| Compound | Case | Method | Remark | Result |
|---|---|---|---|---|
| SiI3* dissociation to SiI2* + I* on Si-terminated IrSi(011) (cell axes ordered b < a < c) | - | r²SCAN+rVV10//rev-vdW-DF2 | not checked against measurements | reaction energy with each species adsorbed separately -0.89 eV |
| hydroxylated α-Al2O3(1-102), with 4.1 terminal OH and 4.1 bridging OH per nm² | reaction O-H* + SiMe3(NMe2) → O-SiMe3* + HNMe2 (first ligand exchange), 1.22 nm² cell | rev-vdW-DF2//r²SCAN+rVV10 | not checked against measurements | energy change from the separated reactants to the separated products, at the energetically preferred site found -0.94 eV |
| the reaction cyclo[CCH(O)CH2CH2CCHCHCH]* + O* → cyclo[C(O)CCHCHCHCCH2CH2]* + OH* on Rh(211) | - | r²SCAN+rVV10//rev-vdW-DF2 | not checked against measurements; the slab's lower magnetic state isn't used | reaction energy with each species adsorbed separately -0.43 eV |
| amorphous HfO2 with 6.7×10¹⁴ OH/cm² | reaction [CH3S]* + Hf(NMe2)4 → NMe2* + [CH3S]Hf(NMe2)3 (Hf(NMe2)4 = tetrakis(dimethylamido)hafnium) at a full inhibitor layer of methanethiol (bound by MeSH + OH* → CH3S* + H2O; 3.3 per nm²), less one molecule per cell,, slab cell with a surface area of 1.19 nm² | rev-vdW-DF2//r²SCAN+rVV10 | not checked against measurements; one patch of a glass that a learned potential made | reaction energy including product desorption, relative to the separated reactants 0.22 eV |
| elementary step SiH2* → SiH* + H* over the silicon-terminated (021) facet of C49-phase TiSi2 (axis convention a < c < b) | - | r²SCAN+rVV10//rev-vdW-DF2 | not checked against measurements | reaction energy with each species adsorbed separately -0.51 eV |
| bare W(110) | reaction Hf(NMe2)4 → C8H23HfN4* + H* (by C-H scission; Hf(NMe2)4 = tetrakis(dimethylamido)hafnium) at a full inhibitor layer of butanoic acid (bound by nPrCOOH → C4H7O* + O* + ½ H2; 4.0 per nm²), 1.48 nm² cell | r²SCAN+rVV10 | not checked against measurements; a product has no bond to the surface, and might desorb | reaction energy before product desorption, relative to the separated reactants -0.27 eV |
| H–Si(110) (every top-layer Si singly H-terminated) | reaction Si-H* + GeH4 → Si-GeH3* + H2, slab cell with a surface area of 1.25 nm² | optB88-vdW//r²SCAN+rVV10 | not checked against measurements | reaction energy (from the separated reactants to the separated products, with the product in its lowest form found) -0.28 eV |
| Si0.5Ge0.5(100), with OH on each dimer's Si and H on its Ge, on alternate sides of the row | reaction BuSH → SBu* + H* (by S-H scission, opening one of the surface's Si-Ge bonds; BuSH = butanethiol), slab cell with a surface area of 1.22 nm² | ωB97M-V//r²SCAN+rVV10 | not checked against measurements; one random arrangement of the alloy | reaction energy before product desorption, relative to the separated reactants -0.91 eV |